## InGa$_{3}$Se$_{4}$ [P3m1]
PET-MAD-S 1.6+D3(BJ) (machine-learned potential) results
lowest optical-branch frequency at the BZ center (negative for an imaginary mode): 18.82 cm^-1

## CsTlF$_{3}$ [Fm-3m], +1.6% equibiaxial strain in (110)
revTPSS results
theoretical minimum direct energy gap: 2.840 eV

## In$_{2}$AuSb$_{3}$ [Imm2]
PET-OMat-S (machine-learned potential) results
formation energy per atom: 0.00 eV per atom

## Mg$_{2}$Pt$_{3}$O$_{8}$ [P6$_{3}$mc]
PET-OMAD-S (machine-learned potential) results
bulk modulus B$_{0}$: 135 GPa

## LuBa$_{2}$Cu$_{3}$O$_{6}$ [P4/mmm]
DFT-r2SCAN results
remark: doubtful
mean density of states in a window of roughly ±0.4 eV centred on E$_{F}$: 0.220 states/eV per atom

## CoSb$_{6}$Se$_{2}$ [P-62m], same cell size and shape as CoSb$_{6}$Te$_{2}$
DFT-PBEsol results
DOS at the Fermi level: 0.628 states/eV per atom

## aurous iodide [P4$_{2}$/ncm], +4.5% equibiaxial strain in (001)
DFT (LDA) results
strain-induced change in total energy: 12.52 meV atom⁻¹
mean in-plane stress σ$_{∥}$ (positive = tensile): 1.301 GPa

## Au$_{2}$Mn$_{2}$AsSb [P4mm]
PET-OMat-S (machine-learned potential) results
formation energy per atom: 0.05 eV per atom

## SnSi$_{3}$O$_{8}$ [C2/m]
DFT-r2SCAN results
effective mass of electrons: 0.39 m_0

## MnRuCo$_{2}$Pt$_{2}$Ni$_{2}$ [P4/mmm]
MACE-MPA-0 (machine-learned potential) results
remark: without LO-TO splitting
ω$_{max}$(Γ): 250 cm^-1

## Hf2ZrSnO8 [P1], +1.6% uniaxial strain along [001]
DFT-PBEsol results
mean atomic volume: 11.7 Å3/atom

## theta-CuGa$_{2}$, +4.5% equibiaxial strain in (001)
DFT-PBEsol results
remark: without LO-TO splitting
ω$_{max}$(Γ): 238 cm^-1